Computed values

[r2SCAN molecular dynamics] Si(111) with one Si-H bond per outermost atom, of which 7.8 per nm² are converted to Si-I, recoil ejection of SiI from the surface, SiI with 3 Si-Si bonds to the surface given a translational kick straight out along the normal, its Si starting 2.45 Å under the highest atom, in a 1.15 nm² cell at 0 K (remark: not checked against measurements; it's so stretched that it may come apart): estimated kinetic energy of outward center-of-mass motion of escaped SiI for a recoil of 30.71 eV = 21.13 eV